Calculations on Ir4Pb3Ge (space group Pmm2) with r²SCAN yield an avg. distance from Pb to its 6 NNs of 2.769 Å.

With r²SCAN, we obtain for SnPb5O8 (space group No. 10) an avg. distance from Pb to its 6 NNs of 2.522 Å and an avg. distance from Sn to its 6 NNs of 2.120 Å.

With r²SCAN, we obtain for Ba2SnPbOs2O12 (space group No. 5) an avg. distance from Pb to its 6 NNs of 2.313 Å and an avg. distance from Sn to its 6 NNs of 2.078 Å.

Calculations on ordered Ba0.5Sr0.5PbO2 (space group No. 65) with HSE06 yield an avg. distance from Pb to its 6 NNs of 2.636 Å.

Calculations on Ba4SrPbCa2Se6S2 (space group P1) with HSE06 yield an avg. distance from Pb to its 6 NNs of 3.105 Å.

With r²SCAN, we obtain for Sn3Pb3O8 (space group No. 6) an avg. distance from Pb to its 6 NNs of 2.376 Å and an avg. distance from Sn to its 6 NNs of 2.648 Å.